Calculated properties

* individual copper adatom on a two-monolayer pseudomorphic silver film on W(110): r2SCAN+rVV10 (remark: this method missed its lab check on metal adatoms; a lower site may have been missed; probably depends on the cell's size; the added element's arrangement is assumed; one such structure, met by chance) adsorption energy from the free atom, once it has entered or rearranged the surface -2.956 eV
* Al segregated at the Σ3 (111)[1$\bar{1}$0] symmetric tilt grain boundary in fcc Ir, one solute atom per 0.77 nm²: PBEsol (remark: only its sign in r2SCAN was checked against measurements) Δ(2γ_int) per solute atom in the Rice-Wang model, solute at its most stable site on either fracture surface (negative = embrittling) -0.12 eV
* O-atom loss on electron ionization of gaseous RuO$_{3}$F$_{2}$ (products: RuO$_{2}$F$_{2}$⁺ + O + 2 e⁻): r2SCAN-D4//ωB97X-D3(BJ) (remark: not checked against measurements) 0 K thermochemical threshold energy 13.24 eV
* α-cristobalite SiO2(101) with 4.9 single silanols per nm², band of the bend of OH bonded to Si (mixed with the Si-O stretch of OH bonded to Si; one mode per cell) at the reacting site before the step O-HfCl3* + H2S → O-HfCl2(SH)* + HCl (earlier: HfCl4 binds at O-H and loses Cl as HCl), 1.6 nm² cell: PBEsol (remark: such values missed their lab check in r2SCAN+rVV10) harmonic vibrational frequency 908 1/cm
* am-Al$_{2}$O$_{3}$ with a surface OH concentration of 7.2 per nm², F atom (bonded to Si; accepting an H bond from O; one of 2 alike) of intact adsorbed SiF2, coverage 0.90 per nm²: PBEsol ΔSCF on r2SCAN+rVV10 geometries (remark: its lab check passed, but had no case like this; one small patch, and a learned potential made the glass; the surface is metastable, as it has a lower form; a bond of the surface opens) F 1s binding energy (referenced to the vacuum level of the adsorbate-free surface, calibrated to one measured line) 690.70 eV
* gaseous B(iPr)Cl2, name: dichloro(isopropyl)borane: ωB97X-D3(BJ) zero-point vibrational energy 2.754 eV
* amorphous InZnO_x (In/Zn = 1/3), O atom (bonded to 2 In and 2 Zn; to 3 In and 2 Zn without the defect; 3.80 Å from the defect) at interstitial H (charge -1; as a hydroxyl; nearest metals Zn at 2.2 Å, Zn at 2.4 Å, Zn at 2.4 Å, In at 2.6 Å and Zn at 2.7 Å): HSE06 on r2SCAN geometries (remark: such values missed their lab check; a learned potential made the glass; it may ionize in a larger cell; metals trap two of the electrons, and in HSE06 such forms are almost never as stable as charge +1; includes a lasting rearrangement of the glass) C_Q(¹⁷O) -1.83 MHz
* YCd$_{3}$ intermetallic (Cmcm), r2SCAN structure, axes c < a < b: LAK (ρ₀λ)_a, constant mean free path 20.9 ×10⁻¹⁶ Ω m², ρλ along the b axis at constant λ 18.2 ×10⁻¹⁶ Ω m², c-axis ρ₀λ figure of merit in the constant-mean-free-path approximation 11.8 ×10⁻¹⁶ Ω m², product of bulk resistivity and electron mean free path ρ$_{0λ}$ (constant λ, conductivity averaged over directions) 16.0 ×10⁻¹⁶ Ω m²
* gaseous Ga(OH), name: hydroxogallium: ωB97X-D3(BJ) distance between the gallium and oxygen atoms 1.810 Å
* monoclinic hafnium oxide (P2$_{1}$/c), chromium atom occupying a hafnium lattice site, charge +1, spin 1/2, about C1 symmetry, nucleus: Hf with 7 O at 2.05 to 2.28 Å, 3.32 Å from the atom with the most spin: PBEsol on HSE06 geometries (remark: hardly checked against measurements for such a metal; the isotropic part lacks core polarization) ¹⁷⁷Hf isotropic hyperfine parameter a$_{iso}$ 16.0 MHz, b(¹⁷⁷Hf) in A∥ = a + 2b 1.06 MHz
* HfO$_{2}$ (Pca2₁) doped with Ce at 6.25% of the cation sublattice, clamped to the polar phase's (111) plane at -2% biaxial strain, in its own lowest orientation, one quasi-random Hf30Ce2O64 cell: HSE06 on r2SCAN+rVV10 geometries (remark: not checked against measurements) relative energy with respect to the ferroelectric Pca2_1 film -0.5 meV per formula unit
* amorphous In-Ga-Zn oxide (In:Ga:Zn = 1:2:1), O atom (bonded to 1 In, 1 Ga and 1 Zn; 2.98 Å from the defect) at an O vacancy (charge 0; the missing O was bonded to 1 In, 2 Ga and 1 Zn; nearest metals Ga at 1.6 Å, In at 1.7 Å, Ga at 2.1 Å, Zn at 2.5 Å and Zn at 3.6 Å): HSE06 on r2SCAN geometries (remark: such values missed their lab check; a learned potential made the glass) C_Q(¹⁷O) 5.20 MHz